{"formula": "amorphous (Ge0.55Si0.45)O2", "xc": "r2SCAN+rVV10", "remark": "a learned potential made the glass; the cells have voids; this method failed its lab check; its conductivities tend to be low", "harmonic (Allen-Feldman) thermal conductivity at 600 K [W/(m·K)]": 0.727}
{"formula": "amorphous C-B (38 at.% B, balance C, 3.042 g/cm3)", "xc": "r2SCAN+rVV10", "remark": "a learned potential made the glass; the glass is under strong stress", "phonon heat capacity Cv(500 K) in the harmonic approximation [J/(g K)]": 1.38, "phonon heat capacity Cv(600 K) in the harmonic approximation [J/(g K)]": 1.56}
{"formula": "amorphous Ge35As28Se37", "xc": "r2SCAN+rVV10", "remark": "a learned potential made the glass", "phonon heat capacity Cv(100 K) in the harmonic approximation [J/(g K)]": 0.223, "phonon heat capacity Cv(150 K) in the harmonic approximation [J/(g K)]": 0.270, "phonon heat capacity Cv(200 K) in the harmonic approximation [J/(g K)]": 0.293, "phonon heat capacity Cv(250 K) in the harmonic approximation [J/(g K)]": 0.305, "phonon heat capacity Cv(300 K) in the harmonic approximation [J/(g K)]": 0.312, "phonon heat capacity Cv(400 K) in the harmonic approximation [J/(g K)]": 0.320}
{"formula": "amorphous S-Ge-As (29 at.% Ge and 16 at.% As, balance S)", "xc": "r2SCAN", "remark": "a learned potential made the glass", "static dielectric constant ε0": 9.073}
{"formula": "amorphous aluminum boron barium yttrium oxide (Al0.36B0.29Ba0.18Y0.17O1.41)", "xc": "r2SCAN+rVV10", "remark": "a learned potential made the glass", "density (d) [g/cm^3]": 3.792, "Young's modulus (Y) [GPa]": 72.423, "⟨CN_cation⟩": 4.918, "mean bond length [Å]": 2.125, "E_form [eV per atom]": -3.188}
{"formula": "amorphous Hf57Al38Ti5 oxide", "xc": "r2SCAN+rVV10", "remark": "a learned potential made the glass", "density (d) [g/cm^3]": 7.252, "Young's modulus (Y) [GPa]": 153.249, "⟨CN_cation⟩": 5.741, "mean bond length [Å]": 2.009, "E_form [eV per atom]": -3.522}
{"formula": "amorphous Se-Sb-Si (27 at.% Sb and 19 at.% Si, balance Se)", "xc": "r2SCAN+rVV10", "remark": "a learned potential made the glass", "phonon heat capacity Cv(100 K) in the harmonic approximation [J/(g K)]": 0.202, "phonon heat capacity Cv(150 K) in the harmonic approximation [J/(g K)]": 0.241, "phonon heat capacity Cv(200 K) in the harmonic approximation [J/(g K)]": 0.263, "phonon heat capacity Cv(250 K) in the harmonic approximation [J/(g K)]": 0.276, "phonon heat capacity Cv(300 K) in the harmonic approximation [J/(g K)]": 0.285, "phonon heat capacity Cv(400 K) in the harmonic approximation [J/(g K)]": 0.294}
{"formula": "amorphous hafnium aluminum silicon oxide (Hf0.46Al0.3Si0.24O1.85)", "xc": "r2SCAN with HSE06's shift", "remark": "a learned potential made the glass", "theoretical Tauc band gap [eV]": 5.832, "index of refraction (n) for 633 nm light": 1.848}